crystal & case & method & remark & result \\
\hline
hydroxylated α-cristobalite SiO₂(101) (single silanols, 4.9 OH/nm²) & reaction O-H* + SiH3(NMe2) → O-SiH3* + HNMe2 (first ligand exchange), lateral cell size 1.63 nm² & rev-vdW-DF2//r2SCAN+rVV10 & r2SCAN+rVV10 missed its lab check on barriers & reaction barrier with respect to the adsorbed initial state 0.27 eV; ΔE‡ relative to separated reactants -0.45 eV; E_a,rev (from adsorbed products) 0.77 eV; overall energy barrier including desorption (largest rise from any state to a subsequent one) 0.70 eV \\
(2×1)-reconstructed Si(100) carrying one H on every dimer atom & etch step (*Si)2(*SiH)SnF + HF(g) + H2O(g) → (*Si)(*SiH)SnF2 + *SiH + H2O(g) (HF breaking the Sn-Si back bond, with H2O as the proton's relay; Sn in place of the reacting Si atom), A = 1.18 nm² per surface cell & ωB97M-V//r2SCAN+rVV10 & r2SCAN+rVV10 missed its lab check on barriers & energy barrier from the adsorbed state 1.91 eV; energy of the transition state relative to the isolated reactants 0.84 eV; E_a,rev (from the adsorbed products) 1.42 eV \\